Calculated properties

V-Mo compound VMo (space group Fd-3m, #227), (3 1 1) surface plane, 11.0 Å thick film; mBEEF (remark: doubtful: it includes the strain energy of another functional's geometry); γ_surf: 3.2 J/m2
Al₄N₃P (space group Pm, #6), carbon incorporated on the nitrogen sublattice (C(N)) (site 2 of 3), 1 in every 12 substituted; SevenNet-0 (machine-learned potential); substitutional energy: 2.2 eV
tantalum copper germanide (TaCuGe) (space group Pnma, #62), (0 0 1) surface plane, 11.1 Å thick film; PET-OMAD-S (machine-learned potential); γ_surf: 2.0 J/m2
Co3Ni2Cu3 (space group R3m), Fe substituting for Co (next to 9 Co and 3 Ni), 16.7% Fe; r2SCAN; cell parameter a: 2.480 Å; c: 49.72 Å; average nearest-neighbor distance at the 12-coordinate dopant site: 2.503 Å; lattice volume change on a per-atom basis: 0.848 %
tin cadmium mercury sulfide (SnCd₂HgS₄) (space group I-4, #82); HSE06; ΔE_f: -0.4 eV per atom
Pb2SeTe (space group Pmn21), (010) surface, 12.6 Å film; r2SCAN (remark: doubtful: the cell's symmetry or starting geometry may have kept it from a lower structure); ionization potential (IP): 4.6 eV
NbSe2Cl2 (space group P-1), sheet, 1 layer; HSE06+D3; electron affinity χ: 3.8 eV
spinel manganese(IV) oxide, chromium incorporated on the manganese sublattice (Cr(Mn)), 1 in every 8 substituted; r2SCANh (remark: not the ground state); calculated maximum gap around the Fermi energy: 1.626 eV; calculated highest occupied to lowest unoccupied eigenvalue gap: 1.626 eV; total magnetization of the cell: 23 μB; highest spin magnetic moment among all atomic sites: 2.769 μB [experiment: undoped MnO2 (β, P42/mnm): band gap = 0.26 eV]
strontium ruthenium rhodium silicide (SrRuRhSi₂) (space group I-4m2, #119), (1 0 0) surface plane, 8.3 Å thick film; r2SCAN; calculated E_gap: 0.0 eV
magnesium cadmium zinc sulfide (Mg₃Cd₂ZnS₆) (space group P3m1, #156), neutral hydrogen interstitial (Hᵢ), vs. pure elements, 48 atoms/cell; PET-OMat-S (machine-learned potential); defect formation enthalpy ΔH_f: 1.5 eV
Hf4Se5Te3 (space group Pm), sheet, 2 layers; TM; calculated E_gap: 0.0 eV
chromium tungsten molybdenum carbide (Cr₂WMoC₄) (space group Pmm2, #25), cobalt incorporated on the chromium sublattice (Co(Cr)) (site 2 of 2), 1 in every 8 substituted; SevenNet-l3i5 (machine-learned potential); substitutional energy: 1.1 eV
Ga₈PAs₆Sb (space group Pm, #6), bismuth incorporated on the arsenic sublattice (Bi(As)) (site 6 of 6), 1 in every 12 substituted; SevenNet-0 (machine-learned potential); substitutional energy: 1.1 eV
Cs₄Sb₂O₅ (space group Cm, #8); PBEsol; cell parameter a: 10.57 Å; b lattice parameter: 6.898 Å; c: 8.128 Å
BaSrPd2P2 (space group P-3m1), (11-20) surface, 8.3 Å film; HISS (remark: doubtful); calculated E_gap: 0.3 eV
CaCuTeF (space group P4/nmm, #129); r2SCAN; effective mass of electrons: 1.76 m₀